compound, case, functional, remark, "E(+2/0) − E_V, with E_V of amorphous InGa₃Zn₂O₈ [eV]", "E(+1/0) − E_V, with E_V of amorphous InGa₃Zn₂O₈ [eV]"
Zn_Hf defect near the interface between amorphous HfO₂ and the amorphous InGa₃Zn₂O₈ beneath it, "layer: amorphous HfO₂, distance from interface 2: 5.6 Å, bonded atoms: 7 O", TASK, one site in one model; one charge is only metastable; the glass itself may hold the carrier; includes a wider rearrangement of the stack; involves a charge at which the stack's own anions bond to each other; not converged with the cell's size; the same calculation in HSE06 missed its lab check, -0.13, -0.35